Simulation summary

## (100) Zr$_{3}$TiN$_{4}$ surface in No. 139, 9.0 Å film
HSE06 results
vacuum work function: 1.95 eV

## ScIn$_{3}$Si$_{4}$O$_{14}$ in No. 166
rSCAN results
mean atomic volume: 9.4 Å^3/atom

## Zr$_{2}$ZnN in No. 194
rMS-RPBEl results
electronic DOS in a window of about ±0.4 eV centered on the Fermi energy: 0.510 states/eV per atom

## LaCoPdP2 in P4/nmm, (110) surface, 6.2 Å film
TM results
remark: doubtful: it includes the strain energy of another functional's geometry
E$_{surf}$: 1.58 J/m^2